Relaxed structures from a DFT study of these cases:
- an O vacancy with added H near the interface of amorphous La2O3 on amorphous SiO2
- an O vacancy near the interface of amorphous La2O3 on amorphous SiO2

They can include metastable forms and reference structures, such as a clean host or a free molecule. Learned potentials proposed many of the starting structures, and made any amorphous part.

A periodic cell (HLa36O123Si35, charge +3), relaxed in r2SCAN:
195
Lattice="11 0 0 0 11 0 0 0 26.0342" pbc="T T T"
Si 1.353 3.886 0.026
O 4.576 5.797 0.102
O 5.726 8.124 0.287
O 0.888 8.198 0.317
La 1.321 0.846 0.408
O 7.398 10.849 0.559
O 9.946 0.475 0.81
La 8.717 2.966 0.771
O 2.732 3.343 0.777
La 10.324 6.415 0.842
O 0.118 3.317 0.918
O 2.999 10.389 1.038
La 2.788 7.135 1.323
O 5.992 3.305 1.518
O 8.754 4.961 2.188
La 7.236 9.037 2.404
O 5.357 10.626 2.397
O 0.917 6.117 2.55
O 9.505 8.335 2.581
La 6.384 5.379 2.671
O 1.259 0.87 2.895
O 8.487 2.01 2.93
O 4.055 5.807 2.952
La 10.053 0.027 3.246
La 2.599 4.007 3.168
La 6.21 1.657 3.302
O 2.623 8.323 3.384
La 3.136 10.574 3.379
O 6.35 7.524 3.978
O 3.728 2.324 4.25
La 9.538 3.965 4.211
La 0.161 7.578 4.179
O 7.926 10.186 4.406
O 6.798 4.05 4.47
O 0.928 3.86 4.801
O 0.249 9.83 4.945
O 10.211 1.696 5.007
La 3.969 7.207 4.951
La 1.429 1.662 5.481
O 6.147 1.379 5.659
O 3.55 5.058 5.705
O 9.78 5.882 5.66
La 7.448 8.378 5.948
O 3.021 10.652 5.924
La 5.222 3.503 6.115
La 8.356 1.004 6.162
O 1.722 7.414 6.164
La 1.427 5.149 6.774
O 5.294 8.133 6.838
La 1.276 9.544 7.011
O 7.312 10.325 7.433
La 4.867 10.599 7.433
O 1.488 2.667 7.644
O 8.685 2.975 7.581
La 8.79 5.566 7.846
O 10.401 0.119 7.928
O 8.697 7.888 8.001
O 6.25 4.934 8.091
O 5.008 1.94 8.246
O 10.935 5.147 8.65
O 2.854 9.941 8.709
O 2.935 5.219 8.882
La 10.514 2.545 9.04
La 4.866 6.723 8.955
La 8.878 9.949 9.007
La 6.965 2.906 9.235
La 3.15 2.783 9.321
O 5.404 9.106 9.863
O 8.58 4.442 10.133
O 8.663 1.198 10.197
La 1.277 5.696 10.472
O 1.145 3.403 10.679
La 3.274 9.82 10.84
O 2.847 1.117 11.013
O 3.157 7.271 11.016
O 6.151 6.538 11.109
H 9.999 10.134 11.507
O 6.594 2.736 11.616
O 4.079 3.829 11.557
La 6.681 8.701 11.606
O 9.237 9.541 11.607
La 7.995 5.196 12.106
O 5.817 10.849 12.302
La 8.338 1.198 12.385
Si 5.331 3.297 12.453
La 2.029 2.448 12.586
La 4.202 6.173 12.75
O 10.664 6.312 12.652
O 10.862 1.443 12.871
O 1.419 9.517 12.917
O 1.905 4.992 13.117
O 8.795 3.311 13.349
O 5.869 4.566 13.292
O 4.688 2.084 13.381
O 8.15 7.5 13.468
Si 5.073 0.5 13.566
La 10.245 8.549 13.686
Si 0.582 5.603 13.794
O 5.639 7.86 13.771
O 3.616 10.794 13.792
Si 2.18 10.136 14.193
O 9.659 10.68 14.308
Si 10.73 0.876 14.39
Si 7.004 7.741 14.628
O 10.72 4.566 14.685
O 1.242 0.337 14.844
O 6.15 0.449 14.783
Si 9.47 3.518 14.799
O 0.985 6.857 14.852
O 2.503 8.922 15.233
O 10.124 2.106 15.305
O 3.548 6.356 15.385
O 7.369 9.159 15.356
O 8.292 4.145 15.734
O 7.203 6.586 15.741
Si 2.285 7.393 15.705
Si 6.709 10.505 15.986
O 5.599 4.665 16.241
Si 7.175 5.114 16.42
Si 4.202 5.38 16.606
O 7.814 0.315 16.827
O 3.026 4.32 16.927
O 5.422 10.137 16.884
O 2.1 7.413 17.301
O 0.931 2.873 17.737
O 4.439 6.399 17.84
O 7.567 5.166 17.995
Si 8.27 1.142 18.14
O 9.876 1.326 18.161
O 7.548 2.59 18.203
Si 2.345 3.518 18.171
Si 3.312 7.432 18.412
Si 5.184 9.865 18.463
O 3.402 2.374 18.584
O 3.916 8.895 18.591
Si 10.734 2.552 18.791
O 9.735 3.83 18.942
Si 8.113 3.942 18.919
O 6.554 9.186 19.035
O 4.841 0.246 19.228
O 1.944 4.503 19.398
O 7.851 0.39 19.495
Si 3.759 1.316 19.757
O 2.778 6.921 19.814
Si 7.601 9.908 20.051
O 2.425 0.538 20.239
O 0.362 2.173 20.24
O 9.043 9.194 20.25
O 7.57 4.072 20.431
Si 2.484 5.511 20.537
O 4.389 2.185 20.979
Si 1.099 0.986 21.073
O 3.854 4.844 21.073
O 0.339 8.189 21.2
O 0.042 10.781 21.173
Si 10.26 9.385 21.329
O 6.779 10.035 21.428
O 1.476 5.899 21.752
Si 4.377 3.542 21.852
Si 7.418 3.826 22.012
Si 1.333 7.455 22.249
O 2.871 8.046 22.261
O 5.843 3.85 22.43
O 1.637 1.502 22.512
O 7.993 2.376 22.488
O 8.11 5.023 22.833
O 9.547 9.355 22.773
Si 6.301 10.042 22.931
O 3.454 3.341 23.178
O 4.748 9.653 23.192
Si 3.861 8.315 23.488
O 6.387 0.52 23.592
Si 2.436 2.172 23.744
O 0.801 7.748 23.748
O 7.174 8.992 23.796
Si 7.559 1.638 23.872
O 4.899 7.142 23.871
Si 8.762 8.679 23.983
O 9.003 7.104 24.137
Si 8.301 5.643 24.308
O 8.818 0.85 24.542
O 1.323 2.944 24.67
O 0.956 10.331 24.717
O 3.367 1.323 24.768
O 6.991 2.674 24.95
O 3.01 8.615 24.855
Si 1.304 8.809 24.924
O 6.867 5.914 25.068
O 9.21 4.821 25.312
Si 5.542 6.831 25.353
O 9.197 9.32 25.404
La 4.858 3.54 25.585
O 1.379 5.467 25.89
Si 8.836 10.849 25.86
La 4.887 10.479 26.005

A periodic cell (HLa36O123Si35, charge +3), relaxed in r2SCAN:
195
Lattice="11 0 0 0 11 0 0 0 26.0342" pbc="T T T"
Si 1.43 3.886 0.006
O 4.633 5.808 0.114
O 5.729 8.148 0.29
O 0.916 8.161 0.314
La 1.361 0.842 0.419
O 7.43 10.89 0.558
La 8.72 2.988 0.743
La 10.472 6.261 0.744
O 9.966 0.547 0.795
O 2.772 3.318 0.79
O 0.137 3.482 0.902
O 3.031 10.375 1.064
La 2.894 7.199 1.294
O 6.074 3.363 1.49
O 8.825 5.011 2.186
La 7.271 9.131 2.436
O 5.387 10.703 2.414
O 1.052 6.148 2.483
La 6.418 5.459 2.62
O 9.575 8.642 2.675
O 1.297 0.967 2.861
O 8.539 2.129 2.924
O 4.1 5.843 2.944
La 10.067 0.102 3.248
La 2.608 4.055 3.19
La 6.217 1.739 3.319
O 2.692 8.378 3.367
La 3.161 10.658 3.418
O 6.382 7.59 3.963
La 0.344 7.76 4.003
O 3.792 2.333 4.199
La 9.467 3.946 4.212
O 6.858 4.205 4.462
O 7.926 10.284 4.464
O 0.885 3.92 4.803
O 0.445 9.996 4.857
O 10.196 1.753 5.043
La 4.013 7.229 4.954
La 1.432 1.68 5.478
O 6.308 1.584 5.633
O 3.554 5.067 5.664
O 9.797 6.176 5.653
La 7.464 8.432 5.964
O 3.085 10.674 6.001
La 5.289 3.581 6.149
O 1.704 7.434 6.079
La 8.389 0.996 6.255
H 9.893 6.892 6.31
La 1.462 5.178 6.781
O 5.321 8.112 6.86
La 1.285 9.563 7.008
O 7.336 10.297 7.528
O 1.541 2.702 7.595
O 8.694 3.088 7.578
La 4.846 10.471 7.63
O 8.982 7.897 7.804
O 10.471 0.156 7.906
O 6.239 4.915 8.138
La 8.667 5.539 8.095
O 5.03 1.904 8.262
O 10.897 5.142 8.624
O 2.795 9.789 8.744
O 2.908 5.233 8.862
La 10.562 2.534 8.967
La 4.812 6.743 9.06
La 8.982 9.921 9.079
La 3.172 2.784 9.319
La 6.959 2.827 9.273
O 5.328 9.1 9.831
O 8.726 1.246 10.052
O 8.504 4.486 10.194
La 1.252 5.678 10.485
O 1.128 3.4 10.65
La 3.172 9.809 10.932
O 2.77 1.113 10.96
O 6.146 6.539 11.127
O 3.16 7.211 11.055
O 4.113 3.79 11.505
O 8.819 9.591 11.54
O 6.543 2.494 11.612
La 6.538 8.744 11.717
La 7.985 5.239 12.212
La 8.492 1.124 12.289
Si 5.338 3.204 12.418
O 5.186 10.618 12.36
La 2.017 2.454 12.585
O 10.62 6.335 12.582
La 4.196 6.102 12.793
O 10.961 1.412 13.028
O 1.459 9.563 12.953
O 1.84 5.004 13.067
O 5.907 4.476 13.233
O 8.793 3.256 13.323
La 10.112 8.73 13.259
O 4.605 2.087 13.385
O 8.112 7.475 13.51
Si 4.831 0.485 13.657
Si 0.519 5.639 13.757
O 5.597 7.745 13.865
O 3.327 0.102 14.168
O 9.417 10.77 14.205
Si 2.051 10.107 14.353
Si 10.607 0.824 14.509
O 10.663 4.569 14.625
O 6.08 0.381 14.697
Si 6.987 7.709 14.686
Si 9.436 3.498 14.782
O 0.941 6.857 14.815
O 0.905 0.011 15.117
O 2.57 8.84 15.23
O 10.062 2.109 15.379
O 3.486 6.266 15.376
O 7.308 9.145 15.379
O 8.248 4.134 15.697
Si 2.236 7.332 15.69
O 7.204 6.578 15.812
Si 6.665 10.514 15.953
O 5.58 4.639 16.219
Si 7.153 5.089 16.428
Si 4.175 5.333 16.6
O 7.782 0.349 16.762
O 3.023 4.255 16.943
O 5.398 10.192 16.896
O 2.061 7.347 17.292
O 0.921 2.833 17.756
O 4.417 6.364 17.821
O 7.549 5.125 18
Si 8.246 1.113 18.11
O 9.854 1.291 18.167
O 7.526 2.558 18.217
Si 2.337 3.472 18.19
Si 3.286 7.399 18.384
O 3.89 8.866 18.538
Si 5.162 9.838 18.455
O 3.393 2.327 18.608
Si 10.715 2.513 18.799
Si 8.098 3.91 18.922
O 9.718 3.792 18.955
O 6.522 9.127 19.024
O 4.829 0.191 19.276
O 7.821 0.324 19.442
O 1.946 4.467 19.414
Si 3.754 1.276 19.782
O 2.78 6.899 19.805
Si 7.587 9.85 20.021
O 9.038 9.154 20.235
O 2.418 0.503 20.265
O 0.349 2.144 20.25
O 7.543 4.067 20.428
Si 2.491 5.491 20.534
O 4.388 2.156 20.997
Si 1.088 0.959 21.082
O 3.861 4.824 21.077
O 0.341 8.168 21.198
O 0.029 10.757 21.169
Si 10.252 9.358 21.314
O 6.792 9.982 21.416
O 1.494 5.889 21.758
Si 4.377 3.521 21.856
Si 7.411 3.843 22.009
Si 1.348 7.447 22.243
O 2.885 8.045 22.259
O 5.84 3.834 22.448
O 1.63 1.471 22.525
O 8.02 2.409 22.491
O 8.083 5.073 22.803
O 9.546 9.346 22.763
Si 6.323 10.028 22.92
O 3.455 3.319 23.184
O 4.768 9.654 23.194
Si 3.876 8.318 23.484
O 6.421 0.516 23.553
Si 2.454 2.134 23.743
O 0.816 7.745 23.744
O 7.19 8.991 23.813
Si 7.576 1.643 23.853
O 4.916 7.145 23.873
Si 8.782 8.693 23.995
O 9.041 7.117 24.159
Si 8.315 5.665 24.281
O 8.841 0.871 24.527
O 1.349 2.895 24.692
O 0.965 10.321 24.744
O 3.395 1.288 24.763
O 6.987 2.66 24.94
O 3.025 8.618 24.851
Si 1.319 8.797 24.925
O 6.905 5.945 25.076
O 9.226 4.792 25.243
Si 5.575 6.854 25.35
O 9.224 9.353 25.404
La 4.887 3.557 25.576
O 1.523 5.457 25.792
Si 8.866 10.883 25.854
La 4.911 10.507 26.011

A periodic cell (HLa36O123Si35, charge +2, net moment 1 μB), relaxed in r2SCAN:
195
Lattice="11 0 0 0 11 0 0 0 26.0342" pbc="T T T"
Si 1.407 3.897 0.028
O 4.607 5.802 0.078
O 5.72 8.141 0.275
O 0.912 8.172 0.316
La 1.343 0.855 0.439
O 7.414 10.893 0.544
La 8.703 2.997 0.742
O 9.954 0.539 0.792
O 2.751 3.33 0.807
La 10.437 6.297 0.781
O 0.116 3.463 0.91
O 3.013 10.397 1.062
La 2.87 7.159 1.31
O 6.081 3.337 1.504
O 8.802 5.027 2.177
La 7.261 9.107 2.414
O 5.38 10.679 2.397
O 1.01 6.146 2.502
La 6.419 5.426 2.67
O 9.563 8.608 2.679
O 1.283 0.964 2.878
O 8.561 2.139 2.894
O 4.091 5.824 2.931
La 2.644 3.994 3.239
La 10.038 0.096 3.256
La 6.254 1.676 3.365
O 2.678 8.37 3.366
La 3.163 10.672 3.428
O 6.373 7.578 3.946
La 0.352 7.766 4.04
O 3.87 2.276 4.133
La 9.506 3.943 4.195
O 7.875 10.361 4.386
O 6.899 4.173 4.494
O 0.907 3.857 4.816
O 0.394 9.996 4.903
O 10.155 1.752 5.034
La 3.996 7.218 4.958
La 1.363 1.621 5.541
O 3.559 5.022 5.632
O 6.279 1.544 5.691
O 9.929 6.084 5.654
La 7.41 8.495 5.958
O 3.072 10.664 5.951
O 1.753 7.429 6.09
La 5.311 3.574 6.188
La 8.398 1.018 6.315
H 9.831 6.852 6.255
La 1.456 5.16 6.787
O 5.283 8.138 6.838
La 1.292 9.542 7.055
O 1.54 2.703 7.604
O 8.675 3.099 7.588
O 8.941 7.878 7.641
O 7.351 10.302 7.554
La 4.84 10.531 7.607
O 10.469 0.198 7.833
O 6.253 4.929 8.128
La 8.681 5.548 8.1
O 5.025 1.957 8.274
O 10.889 5.082 8.615
O 2.805 10.05 8.695
O 2.898 5.241 8.857
La 10.564 2.567 9
La 4.811 6.736 9.072
La 9.068 9.882 9.067
La 6.964 2.841 9.305
La 3.146 2.769 9.357
O 5.232 9.081 9.814
O 8.761 1.269 10.034
O 8.484 4.496 10.212
La 1.236 5.741 10.485
O 1.113 3.427 10.681
La 3.051 9.804 10.897
O 2.732 1.129 11.011
O 6.146 6.543 11.125
O 3.181 7.181 11.063
O 4.139 3.769 11.504
O 8.659 9.706 11.465
O 6.522 2.394 11.623
La 6.455 8.783 11.706
La 8.008 5.285 12.226
La 8.517 1.109 12.27
Si 5.347 3.159 12.424
O 5.007 10.553 12.398
La 1.988 2.476 12.616
O 10.592 6.242 12.651
La 4.223 6.077 12.791
La 10.192 8.714 12.94
O 10.971 1.362 13.036
O 1.517 9.596 13.019
O 1.873 5.008 13.089
O 5.943 4.433 13.218
O 8.833 3.283 13.292
O 4.588 2.069 13.405
O 8.15 7.583 13.448
Si 4.785 0.463 13.692
Si 0.537 5.586 13.805
O 5.638 7.705 13.877
O 9.466 10.643 14.136
O 3.336 0.127 14.352
Si 2.063 10.115 14.443
Si 10.598 0.737 14.499
O 6.112 0.343 14.645
O 10.751 4.454 14.672
Si 7.052 7.724 14.658
Si 9.461 3.445 14.766
O 0.951 6.806 14.857
O 0.899 0.008 15.186
O 9.99 2.011 15.349
O 2.56 8.823 15.3
O 3.509 6.265 15.39
O 7.289 9.118 15.453
O 8.285 4.078 15.703
O 7.332 6.537 15.719
Si 2.237 7.304 15.716
Si 6.675 10.521 15.941
O 5.626 4.667 16.201
Si 7.211 5.082 16.392
Si 4.216 5.339 16.599
O 7.797 0.372 16.736
O 5.4 10.274 16.902
O 3.079 4.244 16.951
O 2.076 7.292 17.323
O 0.94 2.851 17.75
O 4.457 6.362 17.83
O 7.585 5.141 17.974
Si 8.259 1.129 18.086
O 9.868 1.306 18.166
O 7.542 2.575 18.208
Si 2.357 3.487 18.191
Si 3.318 7.392 18.386
Si 5.163 9.861 18.443
O 3.901 8.872 18.499
O 3.39 2.335 18.642
Si 10.732 2.528 18.79
O 9.737 3.808 18.949
Si 8.117 3.928 18.906
O 6.521 9.142 19.011
O 4.818 0.188 19.302
O 7.823 0.336 19.415
O 1.954 4.505 19.394
Si 3.749 1.275 19.807
O 2.841 6.916 19.826
Si 7.584 9.868 20.006
O 0.365 2.164 20.245
O 9.036 9.174 20.229
O 2.413 0.501 20.286
O 7.561 4.085 20.414
Si 2.501 5.509 20.533
O 4.385 2.146 21.025
Si 1.084 0.979 21.093
O 3.85 4.812 21.084
O 0.339 8.195 21.194
O 0.013 10.786 21.177
Si 10.245 9.381 21.312
O 6.79 10.006 21.401
O 1.491 5.914 21.744
Si 4.379 3.52 21.871
Si 7.42 3.851 21.994
Si 1.343 7.47 22.24
O 2.876 8.071 22.255
O 5.85 3.847 22.426
O 1.623 1.501 22.532
O 8.024 2.414 22.474
O 8.097 5.073 22.795
O 9.539 9.362 22.759
Si 6.314 10.049 22.905
O 3.464 3.328 23.203
O 4.759 9.672 23.174
O 6.411 0.538 23.535
Si 3.87 8.338 23.478
O 0.813 7.76 23.742
Si 7.572 1.656 23.842
Si 2.448 2.153 23.76
O 7.179 9.011 23.796
O 4.91 7.162 23.855
Si 8.768 8.704 23.985
O 9.024 7.129 24.134
Si 8.311 5.672 24.275
O 8.831 0.875 24.518
O 1.343 2.919 24.7
O 0.958 10.333 24.744
O 3.382 1.299 24.776
O 3.023 8.634 24.847
O 6.984 2.68 24.92
Si 1.316 8.811 24.931
O 6.891 5.947 25.052
O 9.225 4.817 25.247
Si 5.559 6.85 25.334
O 9.208 9.356 25.398
La 4.879 3.539 25.622
O 1.487 5.468 25.818
Si 8.852 10.888 25.848
La 4.892 10.501 26.023

A periodic cell (HLa36O123Si35, charge +1), relaxed in r2SCAN:
195
Lattice="11 0 0 0 11 0 0 0 26.0342" pbc="T T T"
Si 1.371 3.922 0.043
O 4.578 5.798 0.031
La 4.876 10.495 0.007
O 5.716 8.132 0.259
O 0.918 8.209 0.324
La 1.324 0.886 0.45
O 7.399 10.89 0.537
La 8.703 3.015 0.749
O 9.944 0.518 0.794
O 2.733 3.376 0.809
O 0.107 3.394 0.91
La 10.366 6.405 0.852
O 2.997 10.442 1.058
La 2.834 7.101 1.321
O 6.082 3.316 1.509
O 8.78 5.028 2.187
La 7.254 9.072 2.391
O 5.372 10.642 2.386
O 0.954 6.15 2.524
O 9.553 8.497 2.617
La 6.413 5.393 2.708
O 1.268 0.967 2.889
O 8.577 2.134 2.875
O 4.073 5.789 2.916
La 10.022 0.092 3.26
La 2.663 3.927 3.275
La 6.28 1.623 3.387
O 2.663 8.35 3.358
La 3.154 10.671 3.433
O 6.356 7.558 3.924
O 3.918 2.212 4.071
La 0.352 7.76 4.09
La 9.522 3.933 4.207
O 7.863 10.375 4.316
O 6.923 4.137 4.509
O 0.919 3.797 4.835
O 0.363 9.987 4.925
O 10.121 1.731 5.031
La 3.98 7.203 4.958
La 1.309 1.563 5.598
O 3.578 4.976 5.614
O 9.993 6.029 5.648
O 6.268 1.506 5.714
La 7.369 8.518 5.946
O 3.068 10.629 5.921
O 1.784 7.414 6.098
La 5.348 3.572 6.222
H 9.78 6.81 6.207
La 8.403 1.021 6.369
La 1.466 5.131 6.799
O 5.244 8.135 6.823
La 1.294 9.521 7.105
O 8.951 7.869 7.484
O 1.532 2.684 7.615
O 8.659 3.104 7.582
O 7.341 10.283 7.558
La 4.833 10.557 7.588
O 10.469 0.192 7.79
O 6.277 4.946 8.128
La 8.725 5.597 8.158
O 5.022 1.986 8.265
O 10.9 5.022 8.601
O 2.792 10.255 8.681
O 2.9 5.218 8.849
La 10.554 2.585 9.027
La 4.798 6.711 9.072
La 9.098 9.841 9.067
La 6.969 2.854 9.314
La 3.124 2.72 9.381
O 5.161 9.064 9.791
O 8.764 1.268 9.999
O 8.511 4.436 10.23
La 1.232 5.762 10.493
O 1.106 3.419 10.706
La 2.997 9.801 10.869
O 2.735 1.125 11.068
O 6.124 6.526 11.123
O 3.178 7.148 11.062
O 8.587 9.781 11.44
O 4.151 3.752 11.504
O 6.51 2.345 11.621
La 6.432 8.786 11.671
La 8.531 1.11 12.242
La 8.042 5.314 12.206
Si 5.357 3.138 12.424
O 4.964 10.52 12.403
La 1.981 2.489 12.644
O 10.594 6.212 12.71
La 4.244 6.06 12.781
La 10.2 8.696 12.819
O 10.977 1.352 13.034
O 1.516 9.576 13.03
O 1.897 5.01 13.119
O 5.969 4.411 13.207
O 8.852 3.306 13.284
O 4.589 2.057 13.415
O 8.153 7.621 13.416
Si 4.764 0.446 13.688
Si 0.556 5.565 13.844
O 5.648 7.703 13.875
O 9.464 10.615 14.097
O 3.322 0.126 14.374
Si 2.052 10.104 14.45
Si 10.586 0.705 14.483
O 6.099 0.32 14.636
Si 7.069 7.733 14.636
O 10.797 4.401 14.701
Si 9.477 3.427 14.759
O 0.966 6.769 14.911
O 0.885 10.995 15.192
O 9.965 1.976 15.336
O 2.559 8.82 15.317
O 3.539 6.278 15.409
O 7.287 9.105 15.478
O 8.312 4.064 15.714
O 7.373 6.527 15.678
Si 2.253 7.3 15.733
Si 6.674 10.518 15.934
O 5.652 4.679 16.209
Si 7.243 5.087 16.377
Si 4.245 5.354 16.609
O 7.795 0.382 16.722
O 5.407 10.287 16.913
O 3.109 4.259 16.97
O 2.1 7.292 17.344
O 0.961 2.86 17.748
O 4.487 6.371 17.849
O 7.612 5.16 17.964
Si 8.268 1.144 18.064
O 9.878 1.317 18.15
O 7.557 2.592 18.197
Si 2.372 3.504 18.198
Si 3.342 7.397 18.399
O 3.916 8.881 18.519
Si 5.174 9.873 18.45
O 3.4 2.351 18.661
Si 10.745 2.535 18.778
O 9.757 3.818 18.937
Si 8.136 3.943 18.894
O 6.53 9.157 19.026
O 4.827 0.2 19.312
O 7.835 0.357 19.398
O 1.954 4.52 19.4
Si 3.76 1.286 19.82
O 2.86 6.924 19.84
Si 7.593 9.899 20.008
O 0.371 2.168 20.236
O 9.042 9.2 20.232
O 2.424 0.513 20.299
O 7.59 4.094 20.407
Si 2.505 5.52 20.541
O 4.399 2.153 21.039
Si 1.093 0.996 21.099
O 3.853 4.817 21.085
O 0.328 8.202 21.202
O 0.03 10.798 21.186
Si 10.248 9.4 21.32
O 6.805 10.062 21.403
O 1.494 5.929 21.751
Si 4.392 3.532 21.877
Si 7.44 3.85 21.987
Si 1.337 7.485 22.25
O 2.864 8.097 22.248
O 5.868 3.868 22.408
O 1.626 1.538 22.532
O 8.023 2.402 22.46
O 8.133 5.05 22.803
O 9.534 9.395 22.761
Si 6.304 10.082 22.901
O 4.749 9.697 23.14
O 3.48 3.348 23.209
O 6.392 0.564 23.545
Si 3.865 8.367 23.467
Si 7.569 1.668 23.844
Si 2.445 2.188 23.769
O 4.904 7.188 23.832
O 0.814 7.781 23.75
O 7.167 9.037 23.784
Si 8.753 8.719 23.973
O 9.004 7.144 24.085
Si 8.314 5.683 24.276
O 8.82 0.87 24.515
O 1.34 2.967 24.692
O 0.953 10.358 24.737
O 3.371 1.331 24.785
O 3.027 8.665 24.84
O 6.998 2.712 24.907
Si 1.318 8.84 24.938
O 6.878 5.955 25.02
O 9.226 4.871 25.283
Si 5.543 6.85 25.312
O 9.191 9.35 25.395
La 4.873 3.525 25.653
Si 8.839 10.886 25.848
O 1.407 5.497 25.857

A periodic cell (HLa36O123Si35, charge +2, net moment 1 μB), relaxed in r2SCAN:
195
Lattice="11 0 0 0 11 0 0 0 26.0342" pbc="T T T"
O 4.511 5.795 0.017
Si 1.358 3.87 0.074
O 5.707 8.104 0.264
O 0.896 8.189 0.275
La 1.338 0.807 0.412
O 7.412 10.821 0.53
O 9.958 0.46 0.799
La 8.716 2.962 0.781
O 2.736 3.327 0.821
O 0.11 3.301 0.943
La 10.35 6.407 0.859
O 3.033 10.337 1.014
La 2.806 7.168 1.326
O 6.006 3.323 1.568
O 8.784 4.993 2.179
La 7.264 9.068 2.449
O 5.398 10.659 2.389
O 0.915 6.143 2.574
La 6.453 5.397 2.744
O 9.552 8.444 2.652
O 1.268 0.816 2.858
O 8.529 2.025 2.905
O 4.124 5.895 2.913
La 2.745 4.043 3.216
La 10.065 0.035 3.259
La 6.27 1.661 3.404
O 2.618 8.345 3.384
La 3.186 10.599 3.366
O 6.408 7.555 4.011
O 3.764 2.255 4.225
La 9.678 3.985 4.177
La 0.23 7.63 4.229
O 7.907 10.287 4.402
O 6.842 4.041 4.497
O 1.042 3.836 4.774
O 10.259 1.75 4.987
La 4.015 7.294 4.964
O 0.275 9.898 5.053
La 1.478 1.65 5.463
O 3.634 5.086 5.607
O 9.929 5.86 5.631
O 6.197 1.402 5.769
O 3.162 10.518 5.843
La 7.481 8.457 6.019
La 8.47 1.021 6.248
La 5.306 3.579 6.215
O 1.799 7.475 6.203
La 1.528 5.154 6.772
O 5.335 8.176 6.851
La 1.386 9.637 7.05
La 4.984 10.717 7.397
O 7.43 10.369 7.537
O 1.577 2.69 7.561
O 8.711 3.025 7.569
La 8.865 5.593 7.822
O 10.478 0.219 7.864
O 8.746 7.903 7.941
O 6.35 4.991 8.02
O 5.078 2.075 8.274
O 10.987 5.064 8.601
O 2.947 10.793 8.679
O 2.991 5.315 8.803
La 10.583 2.569 8.966
La 4.933 6.708 8.95
La 9.076 9.917 9.104
La 7.032 2.947 9.275
La 3.083 2.358 9.354
O 5.216 9.13 9.799
O 8.828 1.299 10.121
O 8.542 4.531 10.146
La 1.377 5.702 10.394
O 1.179 3.374 10.681
La 3.147 9.824 10.732
O 6.165 6.551 11.119
O 3.219 7.255 11.07
O 2.694 1.039 11.268
O 4.137 3.707 11.484
O 6.536 2.341 11.597
O 8.647 9.703 11.563
La 6.421 8.779 11.69
La 8.055 5.278 12.13
La 8.52 1.112 12.291
Si 5.37 3.131 12.388
O 4.927 10.493 12.475
La 2.03 2.603 12.668
La 4.271 6.072 12.717
O 10.553 6.269 12.654
H 1.112 10.774 12.798
O 1.886 5.094 13.037
La 10.076 8.674 13.031
O 0.154 1.182 13.128
O 5.991 4.413 13.149
O 1.544 9.915 13.091
O 8.936 3.273 13.255
O 4.625 2.068 13.418
O 8.11 7.548 13.451
Si 4.809 0.471 13.731
Si 0.541 5.622 13.765
O 5.607 7.703 13.888
O 9.518 10.615 14.258
O 3.423 0.197 14.565
O 6.183 0.351 14.621
Si 10.641 0.711 14.613
O 10.823 4.451 14.645
Si 2.149 10.224 14.633
Si 9.51 3.469 14.744
Si 7.016 7.708 14.665
O 0.942 6.838 14.829
O 2.597 8.783 15.174
O 3.506 6.223 15.348
O 0.931 0.001 15.381
O 10.036 2.041 15.35
O 7.297 9.107 15.439
O 8.323 4.11 15.657
O 7.312 6.545 15.744
Si 2.26 7.278 15.669
Si 6.716 10.525 15.931
O 5.645 4.637 16.167
Si 7.224 5.072 16.379
Si 4.23 5.306 16.559
O 7.848 0.358 16.725
O 3.1 4.207 16.917
O 5.436 10.306 16.893
O 2.103 7.323 17.271
O 0.956 2.831 17.732
O 4.467 6.344 17.777
O 7.594 5.118 17.961
Si 8.284 1.121 18.082
O 9.892 1.292 18.164
O 7.567 2.567 18.186
Si 2.374 3.467 18.169
Si 3.346 7.386 18.343
O 3.933 8.864 18.438
Si 5.186 9.867 18.428
O 3.398 2.313 18.635
Si 10.753 2.521 18.784
O 9.758 3.802 18.925
Si 8.136 3.914 18.904
O 6.538 9.143 18.999
O 4.814 0.172 19.304
O 1.972 4.507 19.349
O 7.824 0.341 19.408
Si 3.746 1.261 19.813
O 2.866 6.908 19.778
Si 7.597 9.871 20.002
O 0.381 2.166 20.239
O 9.051 9.183 20.207
O 2.408 0.49 20.292
O 7.598 4.058 20.418
Si 2.517 5.505 20.496
O 4.379 2.138 21.026
Si 1.085 0.981 21.105
O 3.856 4.801 21.056
O 0.36 8.209 21.154
O 0.004 10.798 21.195
Si 10.254 9.378 21.303
O 6.804 10.012 21.394
O 1.49 5.912 21.689
Si 4.379 3.517 21.866
Si 7.431 3.821 22.001
Si 1.351 7.464 22.201
O 2.888 8.051 22.215
O 5.855 3.837 22.404
O 1.623 1.522 22.534
O 8.014 2.379 22.486
O 9.534 9.311 22.739
O 8.11 5.021 22.827
Si 6.311 10.044 22.896
O 4.755 9.663 23.138
O 3.461 3.345 23.196
Si 3.876 8.322 23.446
O 6.4 0.524 23.545
O 0.813 7.74 23.7
Si 2.443 2.177 23.768
O 4.928 7.158 23.82
O 7.174 9.006 23.786
Si 7.567 1.634 23.865
Si 8.756 8.668 23.97
O 8.981 7.094 24.135
Si 8.289 5.631 24.312
O 8.827 0.841 24.527
O 1.337 2.938 24.706
O 0.968 10.322 24.681
O 3.378 1.317 24.775
O 3.019 8.606 24.807
O 6.984 2.653 24.949
Si 1.316 8.799 24.885
O 6.845 5.888 25.059
O 9.208 4.817 25.312
Si 5.521 6.819 25.32
O 9.222 9.314 25.377
La 4.864 3.529 25.652
Si 8.853 10.837 25.845
O 1.377 5.449 25.925
La 4.928 10.465 26.004
